Computed values

1. clean tungsten (110) surface, MoCl5 adsorbed on a full inhibitor layer of (3-aminopropyl)triethoxysilane (bound by APTES → SiC7H18NO2* + C2H5O*; 1.3 per nm²), 1.48 nm² cell: transition-state theory on rev-vdW-DF2//r2SCAN+rVV10 (remark: not checked against measurements; the adsorbed precursor is ionized, so this holds only at about one per cell; the reference layer relaxed to a lower form; with estimated vibrations) Arrhenius activation energy Ea,des for desorption of the intact molecule, T = 400 °C 2.07 eV, log10 of the first-order rate constant for molecular desorption in s⁻¹ at 250 °C -3.2, log10 of the first-order rate constant for molecular desorption in s⁻¹ at 400 °C 1.3, log10 of the first-order rate constant for molecular desorption in s⁻¹ at 550 °C 4.1
2. pristine (100) surface of TiN, GaCl3 adsorbed on a full inhibitor layer of aniline (bound by aniline → C6H6N* + ½ H2; 4.5 per nm²), 1.78 nm² cell: transition-state theory on rev-vdW-DF2//r2SCAN+rVV10 (remark: not checked against measurements; its electronic state is in doubt; with estimated vibrations) Arrhenius activation energy Ea,des for desorption of the intact molecule, T = 250 °C 0.71 eV, log10 of the first-order rate constant for molecular desorption in s⁻¹ at 150 °C 8.9, log10 of the first-order rate constant for molecular desorption in s⁻¹ at 250 °C 10.6, log10 of the first-order rate constant for molecular desorption in s⁻¹ at 350 °C 11.7
3. clean ruthenium (0001) surface, bis(cyclopentadienyl)nickel adsorbed on a full inhibitor layer of aniline (bound by aniline → C6H6N* + ½ H2; 1.9 per nm²), 1.57 nm² cell: transition-state theory on optB88-vdW//r2SCAN+rVV10 (remark: not checked against measurements; with estimated vibrations) Arrhenius activation energy Ea,des for desorption of the intact molecule, T = 250 °C 0.84 eV, log10 of the first-order rate constant for molecular desorption in s⁻¹ at 150 °C 6.7, log10 of the first-order rate constant for molecular desorption in s⁻¹ at 250 °C 8.6, log10 of the first-order rate constant for molecular desorption in s⁻¹ at 350 °C 9.9
4. a-SiO2 slab with 4.1 surface OH per nm², reaction O-[C10H23Si]* + Hf(NMe2)4 → O-Hf(NMe2)3* + [C10H23Si]NMe2 (Hf(NMe2)4 = tetrakis(dimethylamido)hafnium) at a full inhibitor layer of (dimethylamino)dimethyl(octyl)silane (bound by SiMe2(nOct)(NMe2) + H* → SiC10H23* + C2H7N; 2.8 per nm²), less one molecule per cell,, 1.45 nm² cell: rev-vdW-DF2//r2SCAN+rVV10 (remark: not checked against measurements; a higher saddle may lie on the way; an unconfirmed saddle; one patch of a glass that a learned potential made; the reference layer relaxed to a lower form; the slab has a lower form) ETS − E(separated reactants) 1.76 eV, ETS − EIS, with the adsorbed state as initial state (IS) 2.52 eV
5. clean copper (111) surface, reaction CoCp(CO)2 → Co(C5H5)(CO)* + CO* (CoCp(CO)2 = dicarbonyl(cyclopentadienyl)cobalt) at a full inhibitor layer of butanethiol (bound by BuSH → C4H9S* + ½ H2; 6.1 per nm²), less one molecule per cell,, 1.48 nm² cell, gas at 10 Pa: transition-state theory on optB88-vdW//r2SCAN+rVV10 (remark: not checked against measurements; the product can fall back, so it assumes a further step that takes 1 s; the top may be a constrained point on the way into the layer; with estimated vibrations) base-10 logarithm of the per-site net rate in s⁻¹ at 150 °C, assuming no competing reactions -29.2, base-10 logarithm of the per-site net rate in s⁻¹ at 250 °C, assuming no competing reactions -26.2, base-10 logarithm of the per-site net rate in s⁻¹ at 350 °C, assuming no competing reactions -24.1
6. hydroxylated (-111) surface of monoclinic HfO2 with terminal and bridging OH coverages of 2.3 and 2.3 nm⁻², respectively, reaction [C4H9S]* + MoO2Cl2 → Cl* + [C4H9S]MoO2Cl at a full inhibitor layer of butanethiol (bound by BuSH + OH* → C4H9S* + H2O; 3.8 per nm²), 1.31 nm² cell, gas at 10 Pa: transition-state theory on r2SCAN+rVV10 (remark: not checked against measurements; in the adsorbed product the ligand only bridges to the surface; with estimated vibrations) kB T² d ln k_des/dT for the gaseous product at 400 °C 1.50 eV, log10(ν_des / s⁻¹) of the gaseous product at 400 °C 18.7, base-10 logarithm of the product desorption rate constant in s⁻¹ at 400 °C 7.4